First-principles data

Task: estimate the DFT (LDA) result for Ag2Ga2TeSe3 in C2.
Answer: volume 24.8 Å³/atom

Q: What does DFT-PBEsol give for LaCuPdAu in Pmmm (remark: without LO-TO splitting)?
A: The highest zone-center phonon frequency is 148 cm-1.